DFT results

| Formula | Case | Functional | Remark | Energy to substitute Ti for N, with Ti from Ti(s) and N released as gaseous NH3 minus 3/2 H2 [eV] |
|---|---|---|---|---|
| substitutional Ti on a top-layer N site of the TiN(100) surface | Ti relaxes off the site | rev-vdW-DF2 | this method missed its lab check on pure metals; magnetic, but relaxed without spin; metastable, as the impurity lies lower away from the site | 4.69 |